First-principles data

Q: What does RPBE//rev-vdW-DF2 give for the Al-terminated (110) facet of γ-phase TiAl with adsorbed H atoms (1.37 nm² cell) (remark: not checked against measurements)?
A: The mean formation energy per adsorbate (0.7 per nm², against H2(g)) is -0.40 eV, the mean formation energy per adsorbate (2.2 per nm², against H2(g)) is -0.41 eV, the mean formation energy per adsorbate (4.4 per nm², against H2(g)) is -0.39 eV, the mean formation energy per adsorbate (6.6 per nm², against H2(g)) is -0.33 eV, the mean formation energy per adsorbate (8.8 per nm², against H2(g)) is -0.26 eV and the mean formation energy per adsorbate (11.0 per nm², against H2(g)) is -0.24 eV.

Task: estimate the optB88-vdW//rev-vdW-DF2 result for adsorbed layer of I atoms on Al-terminated Al3Ti(110) (1.4 nm² cell) (remark: not checked against measurements).
Answer: mean formation energy per adsorbate (0.7 per nm², against I2(g)) -1.62 eV, mean formation energy per adsorbate (2.1 per nm², against I2(g)) -1.64 eV, mean formation energy per adsorbate (2.9 per nm², against I2(g)) -1.65 eV, mean formation energy per adsorbate (3.6 per nm², against I2(g)) -1.65 eV, mean formation energy per adsorbate (4.3 per nm², against I2(g)) -1.66 eV and mean formation energy per adsorbate (5.0 per nm², against I2(g)) -1.59 eV

Task: estimate the RPBE//rev-vdW-DF2 result for F/Ti5Si3(0001) adlayer system with atomic F on the mixed Si/Ti termination (1.44 nm² cell) (remark: not checked against measurements; its magnetic state may differ from rev-vdW-DF2's).
Answer: mean formation energy per adsorbate (4.2 per nm², against F2(g)) -4.40 eV, mean formation energy per adsorbate (6.3 per nm², against F2(g)) -4.19 eV and mean formation energy per adsorbate (8.3 per nm², against F2(g)) -4.01 eV

Task: estimate the rev-vdW-DF2 result for NH2(ads) on tetragonal WSi2(112), Si termination (1.24 nm² cell) (remark: not checked against measurements; the surface itself rearranges; may be far too high, as forms that rebuild the surface were set aside).
Answer: mean formation energy per adsorbate (16.9 per nm², against NH3(g) and H2(g)) -0.16 eV

Q: What does optB88-vdW//rev-vdW-DF2 give for a cyclopentadienyl adlayer on Si-terminated Mo3Si(110) (2.03 nm² cell) (remark: not checked against measurements)?
A: The mean formation energy per adsorbate (0.5 per nm², against CH4(g) and H2(g)) is 5.22 eV, the mean formation energy per adsorbate (1.5 per nm², against CH4(g) and H2(g)) is 5.17 eV, the mean formation energy per adsorbate (2.0 per nm², against CH4(g) and H2(g)) is 5.16 eV, the mean formation energy per adsorbate (2.5 per nm², against CH4(g) and H2(g)) is 5.18 eV, the mean formation energy per adsorbate (3.0 per nm², against CH4(g) and H2(g)) is 5.25 eV and the mean formation energy per adsorbate (3.4 per nm², against CH4(g) and H2(g)) is 5.33 eV.

Q: What does r2SCAN+rVV10//rev-vdW-DF2 give for an adlayer of Cp on Cu(111) (0.9 nm² cell) (remark: not checked against measurements)?
A: The mean formation energy per adsorbate (1.1 per nm², against CH4(g) and H2(g)) is 5.57 eV, the mean formation energy per adsorbate (2.2 per nm², against CH4(g) and H2(g)) is 5.72 eV, the mean formation energy per adsorbate (3.3 per nm², against CH4(g) and H2(g)) is 5.87 eV and the mean formation energy per adsorbate (4.4 per nm², against CH4(g) and H2(g)) is 6.38 eV.

Q: What does rev-vdW-DF2 give for CH2CHCH2 adlayer on the Pt(111) surface (1.29 nm² cell)?
A: The mean formation energy per adsorbate (0.8 per nm², against CH4(g) and H2(g)) is 1.64 eV, the mean formation energy per adsorbate (1.6 per nm², against CH4(g) and H2(g)) is 1.70 eV, the mean formation energy per adsorbate (2.3 per nm², against CH4(g) and H2(g)) is 1.75 eV, the mean formation energy per adsorbate (3.1 per nm², against CH4(g) and H2(g)) is 1.81 eV, the mean formation energy per adsorbate (3.9 per nm², against CH4(g) and H2(g)) is 1.96 eV and the mean formation energy per adsorbate (4.7 per nm², against CH4(g) and H2(g)) is 2.24 eV.

Task: estimate the optB88-vdW//rev-vdW-DF2 result for SiH adlayer/C49-TiSi2(021) (Si-terminated, a < c < b) (1.36 nm² cell) (remark: not checked against measurements).
Answer: mean formation energy per adsorbate (11.8 per nm², against SiH4(g) and H2(g)) -0.20 eV and mean formation energy per adsorbate (12.5 per nm², against SiH4(g) and H2(g)) -0.16 eV

Q: What does rev-vdW-DF2 give for an adlayer of (CH3)3CN on Mo(321) (1.67 nm² cell) (remark: not checked against measurements; a forced packing, past saturation)?
A: The mean formation energy per adsorbate (4.8 per nm², against CH4(g), NH3(g) and H2(g)) is 1.74 eV and the mean formation energy per adsorbate (5.4 per nm², against CH4(g), NH3(g) and H2(g)) is 2.23 eV.

Task: estimate the r2SCAN+rVV10//rev-vdW-DF2 result for an adlayer of CN on Ru(10-15) (1.35 nm² cell).
Answer: mean formation energy per adsorbate (0.7 per nm², against CH4(g), NH3(g) and H2(g)) 0.92 eV, mean formation energy per adsorbate (3.0 per nm², against CH4(g), NH3(g) and H2(g)) 1.13 eV, mean formation energy per adsorbate (5.9 per nm², against CH4(g), NH3(g) and H2(g)) 1.50 eV, mean formation energy per adsorbate (7.4 per nm², against CH4(g), NH3(g) and H2(g)) 1.69 eV and mean formation energy per adsorbate (8.9 per nm², against CH4(g), NH3(g) and H2(g)) 1.92 eV

Q: What does rev-vdW-DF2 give for an adlayer of atomic I on Si-terminated TiSi(210) (axes b < c < a) (0.97 nm² cell) (remark: not checked against measurements)?
A: The mean formation energy per adsorbate (1.0 per nm², against I2(g)) is -1.60 eV, the mean formation energy per adsorbate (3.1 per nm², against I2(g)) is -1.65 eV, the mean formation energy per adsorbate (4.1 per nm², against I2(g)) is -1.67 eV, the mean formation energy per adsorbate (5.1 per nm², against I2(g)) is -1.57 eV, the mean formation energy per adsorbate (6.2 per nm², against I2(g)) is -1.52 eV and the mean formation energy per adsorbate (7.2 per nm², against I2(g)) is -1.47 eV.

Q: What does rev-vdW-DF2 give for a layer of atomic fluorine adsorbed on the nitrogen-terminated (10-11) face of ε-TaN (1.12 nm² cell) (remark: not checked against measurements; the surface itself rearranges; at best metastable in rev-vdW-DF2; may be far too high, as forms that rebuild the surface were set aside)?
A: The mean formation energy per adsorbate (19.7 per nm², against F2(g)) is -3.34 eV.

Q: What does RPBE//rev-vdW-DF2 give for the SiH(ads) layer on MoSi2(110) (tetragonal phase, Mo/Si-term.) (1.25 nm² cell) (remark: not checked against measurements)?
A: The mean formation energy per adsorbate (0.8 per nm², against SiH4(g) and H2(g)) is -0.41 eV, the mean formation energy per adsorbate (2.4 per nm², against SiH4(g) and H2(g)) is -0.29 eV, the mean formation energy per adsorbate (5.6 per nm², against SiH4(g) and H2(g)) is -0.29 eV, the mean formation energy per adsorbate (8.0 per nm², against SiH4(g) and H2(g)) is -0.24 eV, the mean formation energy per adsorbate (12.0 per nm², against SiH4(g) and H2(g)) is -0.16 eV and the mean formation energy per adsorbate (12.8 per nm², against SiH4(g) and H2(g)) is -0.06 eV.

Task: estimate the r2SCAN+rVV10//rev-vdW-DF2 result for a cyclopentadienyl adlayer on Si-terminated NiSi2(111) (1.54 nm² cell) (remark: not checked against measurements).
Answer: mean formation energy per adsorbate (0.7 per nm², against CH4(g) and H2(g)) 5.87 eV, mean formation energy per adsorbate (1.3 per nm², against CH4(g) and H2(g)) 5.93 eV, mean formation energy per adsorbate (2.0 per nm², against CH4(g) and H2(g)) 5.95 eV, mean formation energy per adsorbate (2.6 per nm², against CH4(g) and H2(g)) 5.99 eV, mean formation energy per adsorbate (3.9 per nm², against CH4(g) and H2(g)) 6.10 eV and mean formation energy per adsorbate (5.2 per nm², against CH4(g) and H2(g)) 6.56 eV

Task: estimate the RPBE//rev-vdW-DF2 result for layer of F adatoms on the (211) surface of Rh (1.07 nm² cell) (remark: the surface itself rearranges).
Answer: mean formation energy per adsorbate (15.0 per nm², against F2(g)) -2.01 eV

Task: estimate the optB88-vdW//rev-vdW-DF2 result for an adlayer of tmm on Ru/Si-terminated CsCl-type RuSi(110) (0.97 nm² cell, tmm: trimethylenemethane) (remark: not checked against measurements; the surface itself rearranges; a forced packing, past saturation).
Answer: mean formation energy per adsorbate (6.2 per nm², against CH4(g) and H2(g)) 5.55 eV

Q: What does r2SCAN+rVV10//rev-vdW-DF2 give for NH2* on N/Ti-terminated TiN(100) (1.07 nm² cell) (remark: not checked against measurements)?
A: The mean formation energy per adsorbate (0.9 per nm², against NH3(g) and H2(g)) is -0.47 eV, the mean formation energy per adsorbate (3.7 per nm², against NH3(g) and H2(g)) is -0.52 eV, the mean formation energy per adsorbate (5.6 per nm², against NH3(g) and H2(g)) is -0.53 eV, the mean formation energy per adsorbate (7.5 per nm², against NH3(g) and H2(g)) is -0.52 eV, the mean formation energy per adsorbate (9.3 per nm², against NH3(g) and H2(g)) is -0.49 eV and the mean formation energy per adsorbate (11.2 per nm², against NH3(g) and H2(g)) is -0.46 eV.

Task: estimate the rev-vdW-DF2 result for an adlayer of atomic Si on Si-terminated NbSi2(10-12) (1.53 nm² cell) (remark: not checked against measurements; the surface itself rearranges).
Answer: mean formation energy per adsorbate (2.0 per nm², against SiH4(g) and H2(g)) -0.46 eV, mean formation energy per adsorbate (3.9 per nm², against SiH4(g) and H2(g)) -0.42 eV and mean formation energy per adsorbate (5.9 per nm², against SiH4(g) and H2(g)) -0.39 eV

Q: What does RPBE//rev-vdW-DF2 give for an adlayer of WCp on W(110) (1.78 nm² cell) (remark: not checked against measurements)?
A: The mean formation energy per adsorbate (0.6 per nm², against W(s), CH4(g) and H2(g)) is 5.93 eV, the mean formation energy per adsorbate (1.7 per nm², against W(s), CH4(g) and H2(g)) is 5.87 eV, the mean formation energy per adsorbate (2.2 per nm², against W(s), CH4(g) and H2(g)) is 6.04 eV, the mean formation energy per adsorbate (2.8 per nm², against W(s), CH4(g) and H2(g)) is 5.97 eV, the mean formation energy per adsorbate (3.4 per nm², against W(s), CH4(g) and H2(g)) is 6.14 eV and the mean formation energy per adsorbate (3.9 per nm², against W(s), CH4(g) and H2(g)) is 6.47 eV.

Q: What does RPBE//rev-vdW-DF2 give for the Ni-terminated (100) surface of δ-phase Ni2Si with adsorbed P atoms (lattice axes b < a < c) (1.05 nm² cell) (remark: not checked against measurements; the surface itself rearranges)?
A: The mean formation energy per adsorbate (11.5 per nm², against PH3(g) and H2(g)) is -0.35 eV.

Task: estimate the optB88-vdW//rev-vdW-DF2 result for Cl/HfSi(210) (atomic adlayer, Si-terminated substrate, b < c < a) (1.07 nm² cell) (remark: not checked against measurements; at best metastable in rev-vdW-DF2).
Answer: mean formation energy per adsorbate (11.2 per nm², against Cl2(g)) -1.84 eV and mean formation energy per adsorbate (12.2 per nm², against Cl2(g)) -1.70 eV

Task: estimate the RPBE//rev-vdW-DF2 result for an adlayer of atomic O on Co/Si-terminated CoSi2(110) (1.21 nm² cell) (remark: not checked against measurements; the surface itself rearranges; at best metastable in rev-vdW-DF2; the program warned about an electronic state; may be far too high, as forms that rebuild the surface were set aside).
Answer: mean formation energy per adsorbate (19.8 per nm², against O2(g)) -2.69 eV

Q: What does RPBE//rev-vdW-DF2 give for an adlayer of atomic Co on Co/Si-terminated CoSi(100) (1.17 nm² cell) (remark: not checked against measurements; lies above a mixture of thinner and denser layers in rev-vdW-DF2)?
A: The mean formation energy per adsorbate (17.9 per nm², against Co(s)) is 0.35 eV.

Task: estimate the RPBE//rev-vdW-DF2 result for PtSi(011) (axes b < a < c), Si-terminated, with an atomic Cl adlayer (1.58 nm² cell) (remark: not checked against measurements; the surface itself rearranges; lies above a mixture of thinner and denser layers in rev-vdW-DF2).
Answer: mean formation energy per adsorbate (8.9 per nm², against Cl2(g)) -1.40 eV